Within r2SCAN+rVV10, the etch step *AlF2 + *O + HF(g) + HF(g) → *AlF2-F + *O-H + HF(g) (HF splitting its H-F bond over AlF2 and O, with a second HF as the proton's relay) on amorphous Al2O3 with 7.2 F per nm² (at a site with one Al that starts bonded to F at 1.65, F at 1.72, O at 1.79 and O at 1.82 Å, 1.11 nm² cell) (remark: one patch of a glass that a learned potential made; one site of one small amorphous model; the surface is metastable, as it has a lower form) is found to have a length of the new Al-F bond in the product of 1.73 Å and a length of the new O-H bond in the product of 1.01 Å.
Within r2SCAN+rVV10, the etch step *AlF + HF(g) → *AlF-F + H (on 1 N) (HF splitting its H-F bond) on AlN(0001) slab at 75 % F coverage, counted per top-layer Al (at a site with one Al that starts bonded to F at 1.67, N at 1.91, N at 1.93 and N at 1.93 Å, 1.00 nm² cell) (remark: the polar slab has an unscreened field) is found to have a length of the new Al-F bond in the product of 1.67 Å.